{"formula": "orthorhombic ordered Cd₀.₅Zn₀.₅Sb", "sg": "P2₁2₁2₁", "xc": "r²SCAN", "formation enthalpy [eV/atom]": -0.07}
{"formula": "tetragonal Pd₂Ag₂Al", "sg": "I4/mmm", "xc": "r²SCAN", "v_F (rms) [10⁵ m/s]": 10.88, "ω_p (E ∥ a) [eV]": 6.22, "Drude plasma frequency for E ∥ b [eV]": 6.22, "ħω_p,c [eV]": 7.58}